Calculated properties

NbWMo2S8 (Pmm2) by PBE+D3(BJ) -> DOS within ~0.4 eV of E<sub>F</sub> 0.240 states/eV per atom
MoCrAlC (P6<sub>3</sub>mc), Al<sub>Mo</sub><sup>0</sup>, 32-atom cell by PBEsol -> DOS within ~0.4 eV of E<sub>F</sub> 0.711 states/eV per atom, spin polarization around the Fermi energy 6.95 %, net spin magnetic moment per cell 1.913 Bohr magnetons, largest local magnetic moment (spin contribution) 0.484 Bohr magnetons
NbMoSe<sub>3</sub>Te (P3m1), Mo<sub>Nb</sub><sup>0</sup>, 24-atom cell by LAK -> DOS within ~0.4 eV of E<sub>F</sub> 0.335 states/eV per atom
beta-titanous chloride (P6<sub>3</sub>/mcm), Zr<sub>Ti</sub>, 25% Zr by LDA -> DOS within ~0.4 eV of E<sub>F</sub> 0.488 states/eV per atom